Simulation summary

amorphous-phase InGaZnO4, H atom (of a hydroxyl; nearest O at 0.974 and 2.08 Å; its O has Ga at 1.91 Å (which has 4 O), In at 2.21 Å (6 O)) at interstitial H (charge -1; as a hydroxyl; nearest metals Ga at 2.5 Å, Ga at 2.7 Å, In at 2.7 Å, Zn at 2.7 Å and Ga at 2.8 Å) by LAK on r2SCAN geometries (remark: such values missed their lab check, which had only other elements; a learned potential made the glass; it may ionize in a larger cell; metals trap two of the electrons, and in HSE06 such forms are almost never as stable as charge +1; includes a lasting rearrangement of the glass) → quadrupole coupling C_Q of ²H 0.265 MHz, field-gradient asymmetry η 0.08